Computed values

## Cu at the grain boundary of a Σ7 (321)[-111] symmetric tilt bicrystal of fcc Ir, substitutional solute on the Ir site, 3.62 atoms nm⁻²
r²SCAN + Landauer transport results
remark: this method missed its lab check on pure metals' clean boundaries; may not be converged
segregation-induced change in GB specific resistance: 0.163 fΩ m²
areal resistance: 0.918 fΩ m²
mean electron reflectivity: 64.8 %
Landauer G/A: 0.7057 ×10¹⁵ S/m²

## In2O3 (Ia-3) with Sb on 1.56% of the In sites (4.8×10²⁰ cm⁻³), periodic array of neutral dopants, site beside 6 O, at the undoped r2SCAN lattice, no spin-orbit coupling
r2SCAN results
remark: the same calculation in HSE06 missed its lab check
electron conductivity effective mass: 0.382 m_e
unscreened Drude plasma energy: 1.86 eV

## the aqueous cleavage of the Si-N bond of SiF3-NHSiH3 (a cluster model of silicon nitride) by HF, 4 further explicit waters, etchant at 1 mol/L, associative path
PBE0-D3(BJ)/SMD//B3LYP-D4 results
remark: this method missed its lab check; the change with temperature is unreliable; ωB97M-V's Si-N barriers are far below those from measured etch rates
lg(k/s⁻¹) per bond from Eyring theory at 80 °C and c(etchant) = 1 mol/L: 6.4

## reaction MoCp2Cl2* → MoCp2Cl* + Cl* on Mo(110) precovered with 1.7 (Cp) per nm², 1.75 nm² surface supercell
harmonic transition-state theory on rev-vdW-DF2 results
remark: this method missed its lab check on clean surfaces' barriers; an adsorbed state may be short-lived; the path may rise further; only an estimate, as no saddle converged; may be too fast, as any rise to the separated fragments isn't counted; further bonds break past the saddle
200 °C forward rate constant, log10(k/s⁻¹): 9.1
300 °C forward rate constant, log10(k/s⁻¹): 9.8
400 °C forward rate constant, log10(k/s⁻¹): 10.2

## α-cristobalite SiO2(101) with 4.9 single silanols per nm², band of the Hf-O stretch of OH bonded to Hf (one mode per cell) at the reacting site after the step O-Hf(C5H5)(NMe2)(OH)* + H2O → O-Hf(C5H5)(OH)2* + HNMe2 (earlier: HfCp(NMe2)3 binds at O-H and loses NMe2 as HNMe2, then H2O replaces the grafted group's NMe2 with OH, releasing HNMe2), 1.6 nm² cell
PBEsol results
remark: the product may have lower forms
mean length of the bonds involved in the stretch: 1.985 Å

## TaN (space group P-62m), interstitial Sn
r2SCAN results
remark: not checked against measurements; may not be converged with the cell's size; it pushes an atom of N off its site
dissolution energy of Sn, referenced to bulk Sn: 11.65 eV

## 3C-silicon carbide, H–Al defect pair (H_i–Al_Si), 3C polytype, charge 0, Cs symmetry, atom: the defect's Al, with 1 H and 4 C as neighbours
r2SCAN results
highest single-atom vibrational wavenumber with all other atoms frozen: 510 cm^-1
Einstein-oscillator wavenumber ν̃_E for one atom vibrating along its second-stiffest axis in an otherwise rigid lattice: 496 cm^-1
lowest principal Einstein frequency of the atom with the rest of the lattice held fixed: 337 cm^-1

## cubic diamond (carbon), substitutional Sb (Sb_C), charge 0, spin 1/2, about C3v symmetry, nucleus: C with 4 C at 1.54 to 1.55 Å, 6.13 Å from the atom with the most spin
r²SCAN on HSE06 geometries results
remark: the cell is far too small for this state
atomic spin population (Voronoi partitioning): 0.007 electrons